First-principles data

AgNa7O4 (R-3m) / GGA-PBEsol (remark: doubtful) / mh* (harmonic average over directions) 4.180 m_e
Pb3SSeTe (P3m1) / WC (remark: doubtful: the gap is so narrow that the bands may be inverted) / mh* (harmonic average over directions) 0.100 m_e